Simulation summary

r2SCAN+rVV10 with HSE06 band edges run on alpha-TiNI, Ti interstitial (remark: further charges may be stable) finished: transition level ε(0/+1) measured from the VBM = 0.54 eV, transition level ε(0/+1) measured down from the CBM = 0.01 eV
r²SCAN run on indium gallium zinc oxide (InGaZnO₄) (P2/m), pair made of Ga-site Si and a Zn-site vacancy, alloy in an ordered configuration (remark: the host may rearrange around Si_Ga–v_Zn(+2); a lower state of Si_Ga–v_Zn(+2) may be missing) finished: transition level ε(-1/+2) measured from the VBM = -0.05 eV